DFT results

| Crystal | System | Method | Remark | Result |
|---|---|---|---|---|
| oxygen interstitial (O_i) in amorphous In-Zn oxide with In:Zn = 1:1 | at a site where it rests at charge 0 as a peroxide ion, with O bonded to In at 2.16 Å, In at 2.16 Å, and O bonded to Zn at 2.01 Å, In at 2.23 Å, Fermi level at the conduction band minimum, against ½O2 | DD-PBE0 | a learned potential made the glass; not checked against measurements, and a related check on crystals missed; a single hole may be bound too weakly; one site in one model | formation energy (charge -1) 0.51 eV |
| adsorbed acetylacetonato complex RhO(acac) on Rh(211) | acac: acetylacetonate | optB88-vdW//rev-vdW-DF2 | the same calculation in rev-vdW-DF2 missed its lab check | formation energy (against Rh(s), CH4(g), H2O(g) and H2(g)) 3.87 eV |
| O_i point defect near the interface of a-Al₂O₃ on a-InGaZnO₄ | 2.3 Å into the amorphous InGaZnO4 from interface 1, bonded to 2 O at charge +2, bonded to 2 Ga + 1 Zn at charge -2, Fermi level at the VBM of amorphous InGaZnO4, against O2 molecules | HISS | one site in one model; includes a wider rearrangement of the stack; the defect moves or rebonds away from this site; not converged with the cell's size; not checked against measurements | formation energy (charge -2) 4.90 eV |
| adsorbed C2 on Si-terminated CoSi₂(111) | - | r²SCAN+rVV10//rev-vdW-DF2 | the same calculation in rev-vdW-DF2 missed its lab check | formation energy (against CH4(g) and H2(g)) 4.39 eV |
| CH₃O–MoSi₂(110) adsorption system (tetragonal substrate, molybdenum/silicon surface termination) | - | rev-vdW-DF2 | this method missed its lab check | formation energy (against CH4(g), H2O(g) and H2(g)) 0.19 eV |
| HfNBr on Hf/N-terminated HfN(100) | - | optB88-vdW//rev-vdW-DF2 | the same calculation in rev-vdW-DF2 missed its lab check | formation energy (against Hf(s), HBr(g), NH3(g) and H2(g)) -2.90 eV |
| adsorbed RuO₃(OH) on Al-terminated RuAl(100) | - | optB88-vdW//rev-vdW-DF2 | the same calculation in rev-vdW-DF2 missed its lab check | formation energy (against Ru(s), H2O(g) and H2(g)) -2.50 eV |
| interstitial N₂ in a-InGaZnO with In:Ga:Zn = 10:1:1 | at a site beside a void where it rests at charge 0 as an N2 molecule, with N bonded to Zn at 2.47 Å, and N bonded to In at 2.63 Å, Fermi level at the conduction band minimum, against N2 gas | HSE06 (relaxed in HSE06) | a learned potential made the glass; not checked against measurements; without dispersion; one site in one model | formation energy (charge 0) 1.20 eV |
| H adatom on Mo(321) precovered with 16.2 Si atoms per nm² | 1.11 nm² cell | optB88-vdW//rev-vdW-DF2 | the same calculation in rev-vdW-DF2 missed its lab check on clean surfaces | formation energy (against H2(g)) -0.18 eV; change in adsorption energy from the clean surface (positive if weaker) 0.58 eV |
| MoN(PF3)3 adsorbed on Mo/N-terminated β-Mo2N(001) | - | r²SCAN+rVV10//rev-vdW-DF2 | the same calculation in rev-vdW-DF2 missed its lab check; the program warned about an electronic state | formation energy (against Mo(s), HF(g), PH3(g), NH3(g) and H2(g)) -8.22 eV |
| H_i point defect near the interface of a-HfO₂ on a-InGa₃Zn₂O₈ | 6.3 Å into the amorphous InGa3Zn2O8 from interface 1, bonded to 1 O at charge +1, bonded to 1 Ga + 1 Zn at charge -1, Fermi level at the VBM of amorphous InGa3Zn2O8, against H2 molecules | HISS | one site in one model; includes a wider rearrangement of the stack; not converged with the cell's size; not checked against measurements | formation energy (charge +1) -4.24 eV |
| adsorbed CH₃N(CH₃)CHCH(CH₃)O on Si-terminated NiSi₂(111) | - | r²SCAN+rVV10//rev-vdW-DF2 | the same calculation in rev-vdW-DF2 missed its lab check | formation energy (against CH4(g), H2O(g), NH3(g) and H2(g)) 3.97 eV |
| CH₂NH₂ adsorbed at the (011) face of PtSi with Si termination (axis convention b < a < c) | - | rev-vdW-DF2 | this method missed its lab check | formation energy (against CH4(g), NH3(g) and H2(g)) 0.18 eV |
| RuO(cymene) adsorbed on Ru(10-15) | cymene: p-cymene | r²SCAN+rVV10//rev-vdW-DF2 | the same calculation in rev-vdW-DF2 missed its lab check; a bond is so stretched that an adsorbate may be little more than its pieces | formation energy (against Ru(s), CH4(g), H2O(g) and H2(g)) 6.53 eV |
| O_i in a-In-Ga-Zn-O (In:Ga:Zn = 2:1:3) | at a site where it rests at charge 0 as a peroxide ion, with O bonded to Zn at 1.90 Å, Zn at 2.05 Å, and O bonded to Zn at 2.08 Å, Zn at 2.12 Å, In at 2.14 Å, Fermi level at the conduction band minimum, against ½O2 | DFT (r2SCAN) | a learned potential made the glass; not checked against measurements, and a related check on crystals missed; one site in one model | formation energy (charge 0) 0.72 eV; formation energy (charge -2) -0.94 eV |
| Ge vacancy near the interface of coherently strained Si₀.₇₅Ge₀.₂₅ on a Si(001) substrate | 2.1 Å into the Si0.75Ge0.25 from interface 1, at a site bonded to 4 Si, Fermi level at the VBM of Si0.75Ge0.25, against Ge | DFT (r2SCAN) | one site in one model; not checked against measurements | formation energy (charge -2) 4.47 eV |
| CH3C(O)CHC(CH2)O adsorbed on Si-terminated IrSi(011) (axes b < a < c) | - | r²SCAN+rVV10//rev-vdW-DF2 | the same calculation in rev-vdW-DF2 missed its lab check | formation energy (against CH4(g), H2O(g) and H2(g)) 3.74 eV |
| CH₃CCCCH₃ on Al/Rh-terminated RhAl(110) | - | rev-vdW-DF2 | this method missed its lab check | formation energy (against CH4(g) and H2(g)) 5.38 eV |
| CCCHCCF on Al-terminated θ-CuAl₂(001) | - | optB88-vdW//rev-vdW-DF2 | the same calculation in rev-vdW-DF2 missed its lab check | formation energy (against CH4(g), HF(g) and H2(g)) 7.47 eV |
| Ir(C₂H₄)(CO)₃ on Al/Ir-terminated IrAl(110) | - | optB88-vdW//rev-vdW-DF2 | the same calculation in rev-vdW-DF2 missed its lab check | formation energy (against Ir(s), CH4(g), H2O(g) and H2(g)) 4.91 eV |
| AlBrCl adsorbed on Al-terminated Al3Ta(110) | - | rev-vdW-DF2 | this method missed its lab check | formation energy (against Al(s), HBr(g), HCl(g) and H2(g)) -3.29 eV |
| Al(N(CH₃)₂)2Cp/CoAl(110) (Al/Co termination) | - | RPBE//rev-vdW-DF2 | the same calculation in rev-vdW-DF2 missed its lab check; the program warned about an electronic state | formation energy (against Al(N(CH3)2)2Cp(g)) -0.95 eV; formation energy (against Al(s), CH4(g), NH3(g) and H2(g)) 10.02 eV |
| interstitial O₂ molecule in a-InZnO with In:Zn = 1:3 | at a site beside a void where it rests at charge 0 as a triplet O2 molecule, with O bonded to no metal, and O bonded to no metal, Fermi level at the conduction band minimum, against O2 gas | HISS | a learned potential made the glass; not checked against measurements, and a related check on crystals missed; without dispersion; one site in one model | formation energy (charge 0) 1.31 eV; formation energy (charge -1) 0.57 eV; formation energy (charge -2) -0.21 eV |
| oxygen vacancy near the a-HfO₂/a-InGaZnO₄ interface | 3.1 Å into the amorphous HfO2 from interface 1, at a site bonded to 3 Hf, Fermi level at the VBM of amorphous InGaZnO4, against O2 molecules | hybrid DFT (HSE06) | one site in one model; a nearby site is lower; a lower state of another sort isn't counted; a lower structure may be missing; not checked against measurements | formation energy (charge +2) -1.36 eV |
| Ir(111) with adsorbed CNC(CH₃)NCO | - | RPBE//rev-vdW-DF2 | the same calculation in rev-vdW-DF2 missed its lab check | formation energy (against CH4(g), NH3(g), H2O(g) and H2(g)) 6.80 eV |
| N on O's site in amorphous In-Ga-Zn oxide (In:Ga:Zn = 4:2:3) | at an O site originally bonded to Ga at 1.82 Å, Zn at 1.97 Å, Zn at 2.02 Å, In at 2.26 Å, Fermi level at the conduction band minimum, against ½N2 and ½O2 | DFT (r2SCAN) | a learned potential made the glass; not checked against measurements, and a related check on crystals missed; one site in one model | formation energy (charge +1) 5.80 eV; formation energy (charge -1) 4.39 eV |
| F on O's site in amorphous In-Ga oxide (In:Ga = 1:2) | at an O site originally bonded to Ga at 1.78 Å, In at 2.05 Å, In at 2.12 Å, Fermi level at the conduction band minimum, against ½F2 and ½O2 | hybrid DFT (HSE06) | a learned potential made the glass; not checked against measurements; one site in one model | formation energy (charge +1) -0.55 eV |
| substitutional fluorine impurity (F_O) in amorphous In-Ga-Zn-O of composition In:Ga:Zn = 2:1:1 | mean over sites, Fermi level at the conduction band minimum, against ½F2 and ½O2 | HSE06 (relaxed in HSE06) | a learned potential made the glass; not checked against measurements; the sites that gave a value needn't be typical; some sites trap no further electrons; some of its traps are shallow in r2SCAN, and may ionise in a larger cell | formation energy (charge -1) 0.69 eV |
| one added water molecule (whole or as two hydroxyls) in amorphous In-Zn oxide (In:Zn = 5:1) | at a site beside a void where it rests at charge 0 as two hydroxyls, with O bonded to In at 2.12 Å, In at 2.12 Å, In at 2.19 Å, and O bonded to Zn at 2.13 Å, Zn at 2.15 Å, In at 2.16 Å, Fermi level at the conduction band minimum, against water vapour | hybrid DFT (HSE06) | a learned potential made the glass; not checked against measurements, and a related check on crystals missed; without dispersion; one site in one model | formation energy (charge 0) -1.54 eV |
| SiHCl* on NiSi(010) (Ni/Si termination, cell with b < a < c) | - | optB88-vdW//rev-vdW-DF2 | the same calculation in rev-vdW-DF2 missed its lab check | formation energy (against SiH4(g), HCl(g) and H2(g)) -1.93 eV |
| H_i in a-In-Ga-Zn-O (In:Ga:Zn = 1:4:1) | mean over sites, Fermi level at the conduction band minimum, against ½H2 | DD-PBE0 | a learned potential made the glass; not checked against measurements; some of its traps are shallow in r2SCAN, and may ionise in a larger cell | formation energy (charge -1) -0.08 eV |
| an O vacancy near the interface of SiO2 on 4H-SiC(11-20) | 1.7 Å into the amorphous SiO2 from interface 2, at a site bonded to 2 Si, Fermi level at the VBM of 4H-SiC, against O2 molecules | hybrid DFT (HSE06) | one site in one model; the defect moves or rebonds away from this site; not checked against measurements | formation energy (charge +2) 3.34 eV; formation energy (charge +1) 4.48 eV |